Calculated properties

formula & space group & system & experiment & functional & remark & result \\
\hline
C14H24Si2 & C2/m & - & - & r2SCAN+rVV10 & doubtful & electron effective mass 2.30 m_e \\
KO6Ru2Sc & P4/mmm & - & - & LAK & - & calculated band gap 0.0 eV \\
AuLiO4Sr2 & P4/mmm & - & - & DFT-HSE06 & - & formation energy -1.9 eV/atom \\
Fe3Ga4Ru & P4/mmm & - & - & DFT-PBEsol & - & lowest optical phonon at the zone centre (negative if imaginary) 92.08 cm⁻¹ \\
CdSn3Te4 & R-3m & - & - & DFT-r2SCAN & - & volume 31 Å³/atom \\
AgAuBa & C2/m & under uniaxial strain of -2.25% in the [100] direction & - & DFT-PBEsol & - & volume 27 Å³/atom \\
MnO8V3Zn2 & R-3m & +1.5% biaxial strain in (0001), no Poisson relaxation & - & BEEF-vdW & - & density of states within about 0.4 eV of the Fermi level 0.565 states/eV per atom; spin polarisation near the Fermi level 93.03 %; largest spin moment on one atom 3.954 μB \\
Al2SnTe & I-42d & - & - & SevenNet-0 (machine-learned potential) & without LO-TO splitting & highest zone-center phonon 292 cm-1 \\
PdY & Cmcm & - & PdY (phase not stated): formation enthalpy = -190 kJ/mol, or -0.984 eV/atom (298 K, high temperature calorimetry) & mBEEF & - & formation energy -1.0 eV/atom \\
Li3VO4 & I-42m & - & - & DFT-r2SCAN & - & formation energy -2.6 eV/atom \\
AsBrH4 & P4/nmm & in the PH4Br lattice & - & HSE06+D3 & - & calculated smallest direct gap 5.132 eV \\
Fe5Nb4Sc & P4/mmm & - & - & MACE-MPA-0 (machine-learned potential) & - & lowest optical phonon at the zone centre (negative if imaginary) 56.12 cm⁻¹ \\
In5SnBi2AsTe & P1 & - & - & DFT-HSE06 & doubtful: it includes the strain energy of another functional's geometry & formation energy -0.2 eV/atom \\
AsGa3In3NP4 & P1 & (010) plane strained biaxially by -1.5% & - & DFT-HSE06 & - & calculated smallest direct gap 1.091 eV; energy relative to the unstrained cell 4.873 meV/atom; mean in-plane stress, positive in tension -2.456 GPa \\
Co2O & Pnnm & - & - & DFT-r2SCAN & - & volume 10 Å³/atom \\
Ta3Fe & Pm-3n & - & - & DFT-HSE06 & - & calculated band gap 0.0 eV \\
LaLuSi2 & Amm2 & - & - & HSEsol & - & calculated band gap 0.0 eV \\
Mn2Co3Pt4Ni3 & P2/m & +4.5% biaxial strain in the (001) plane & - & DFT-r2SCAN & - & density of states within about 0.4 eV of the Fermi level 0.814 states/eV per atom; spin polarisation near the Fermi level -56.27 %; largest spin moment on one atom 3.725 μB \\
Cs2H5In & P4/mmm & - & - & DFT-PBEsol & without LO-TO splitting & highest zone-center phonon 1329 cm-1 \\
NSiY3 & Pm-3m & - & - & DFT (LDA) & - & density of states within about 0.2 eV of the Fermi level 0.547 states/eV per atom \\
AlF8Nb & Amm2 & - & - & rev-vdW-DF2 & - & median energy of the optical transitions 10.44 eV \\
BW2 & I4/mcm & at 3 GPa & - & r2SCAN+SOC & - & density of states within about 0.2 eV of the Fermi level 0.516 states/eV per atom \\
Hg4Te7Zn3 & R3m & 14% unlike-species pairs, R3m ordering & - & DFT-r2SCAN & - & density 6.904 g/cm³; mean distance to the nearest neighbour 2.736 Å; lattice constant a 4.503 Å; lattice constant c 77.72 Å \\
Co2Pd8Pt & C2/m & in the Co2PtNi8 lattice & - & DFT-PBEsol & - & magnetic moment 0.5 μB/atom \\